Calculated properties

revTPSS gives tetragonal Mg5PdIn (space group No. 123) a DOS near EF (about ±0.2 eV) of 0.334 states/eV per atom. HSE06 hybrid DFT predicts that tetragonal ZrAuGe2 (space group No. 129) (constrained to the ZrCuGe2 lattice) has a calculated band-gap energy of 0.00 eV. r2SCAN meta-GGA predicts that cubic Y2Cu6B (space group No. 225) has a mean atomic volume of 14.8 Å³/atom. DFT-LDA gives MnSeF (space group P3m1) (+0.75% shear strain between [11-20] and [1-100]) a calculated band-gap energy of 0.00 eV.